We ran r²SCAN on Lu5Re2C7 (Cmmm) and found that its average Lu Bader charge is 1.72 e, its average Re Bader charge is 0.51 e and its average C Bader charge is -1.37 e.
When AgAsF₆ (R-3, no. 148) is calculated with r²SCAN, the average Ag Bader charge is 0.87 e, the average As Bader charge is 3.26 e and the average F Bader charge is -0.69 e.
We ran r²SCAN on Zr₆AuGa (Pm-3, no. 200) and found that its average Zr Bader charge is 0.66 e, its average Au Bader charge is -2.36 e and its average Ga Bader charge is -1.63 e.
When C13H8CuF3N2Se (C2/m) is calculated with r²SCAN+rVV10, the average N Bader charge is -1.31 e, the average H Bader charge is 0.08 e, the average Cu Bader charge is 0.56 e, the average C Bader charge is 0.28 e, the average Se Bader charge is -0.22 e and the average F Bader charge is -0.68 e.
We ran r²SCAN on Sc3InN2 (P63/mmc) and found that its average Sc Bader charge is 1.68 e, its average In Bader charge is -1.12 e and its average N Bader charge is -1.96 e.
We ran r²SCAN on BaAlSn (P-6m2, no. 187) and found that its average Ba Bader charge is 1.21 e, its average Al Bader charge is 0.70 e and its average Sn Bader charge is -1.91 e.
We ran r²SCAN+rVV10 on BaPd₂Te₄ (P2₁/m, no. 11) and found that its average Ba Bader charge is 1.44 e, its average Pd Bader charge is -0.16 e and its average Te Bader charge is -0.28 e.
When Tb₃Ru₄Si₁₂ (Cmce, no. 64) is calculated with r²SCAN, the average Tb Bader charge is 1.62 e, the average Ru Bader charge is -1.10 e and the average Si Bader charge is -0.04 e.
When La4Cu3Si (Pmm2) is calculated with r²SCAN, the average La Bader charge is 1.12 e, the average Cu Bader charge is -1.03 e and the average Si Bader charge is -1.40 e.
We ran r²SCAN on β-Pd₂As and found that its average Pd Bader charge is -0.03 e and its average As Bader charge is 0.07 e.
We ran r²SCAN on CuSnIrS₄ (Imma, no. 74) and found that its average Cu Bader charge is 0.58 e, its average Sn Bader charge is 1.63 e, its average Ir Bader charge is 0.63 e and its average S Bader charge is -0.71 e.
We ran r²SCAN on Y6Cu5Ag (Cmmm) and found that its average Y Bader charge is 1.52 e, its average Cu Bader charge is -1.51 e and its average Ag Bader charge is -1.58 e.